Calculated properties

r²SCAN predicts that cubic ScMgNi₄ [F-43m] (element: H) has a mean binding energy of H in the voids of 0.09 eV per atom, a swelling on filling with H of 25.8 %, a H atoms taken up per formula unit of 6, an energy above rivals once filled with H of 52 meV per atom and a volume that each H atom adds of 3.4 Å³. r²SCAN gives hexagonal GdCuGe [P-6m2] (element: H) a mean binding energy of H in the voids of 0.27 eV per atom, a swelling on filling with H of -1.8 %, an energy above rivals once filled with H of 51 meV per atom, a volume that each H atom adds of -1.1 Å³ and a mean binding energy of the H that fills it of 0.27 eV.